crystal, symmetry, case, method, result
β-Sn3N4, #176, +1% uniaxial strain along [0001], CHGNet 0.3.0 (machine-learned potential), "energy relative to the unstrained cell 0.519 meV/atom; uniaxial stress, positive in tension 0.846 GPa"
AgBP2S6, -, "two-dimensional (2D) nanosheet, +1.5% biaxial strain in its plane", PBE, ionization energy 5.8 eV